Compound & Symmetry & Case & Functional & Volume [Å³/atom] \\
\hline
Rh-Ni compound RhNi$_{4}$ & I4/mmm & +2% (001) biaxial strain & DFT-PBEsol & 11 \\
Sn$_{4}$Ge$_{10}$SiC & P1 & -2.25% (001) biaxial strain & GFN1-xTB (tight binding) & 23 \\